Simulation summary

With r²SCAN+rVV10, we obtain for RbPbTbCl6 in P-31c a valence-band separation E_v1 − E_v2 of 0.00 eV.